Simulation summary

At the DFT (r2SCAN) level, the (001) surface of Au6Ag5Ge [Immm] (12.2 Å film) (remark: doubtful: the k-mesh, or the interpolation on it, may be too coarse) shows a density of states N(E) averaged over approximately E_F ± 0.2 eV of 0.238 states/eV per atom.
At the PBEsol+D4 level, a sheet of NpSe3 [P21/m] (2 layers) shows a net magnetic moment μ of 0.75 Bohr magnetons per atom.
According to hybrid DFT (HSE06), Ca₂ScCu₉(100) surface [C2/m] (8.2 Å thick layer) (remark: doubtful: it includes the strain energy of another functional's geometry) has a surface energy σ of 0.89 J/m2.
According to hybrid DFT (HSE06), a neutral Al vacancy in Zr2V3Al [R-3m] (24-atom cell) has a density of states N(E) averaged over approximately E_F ± 0.4 eV of 1.170 states/eV per atom.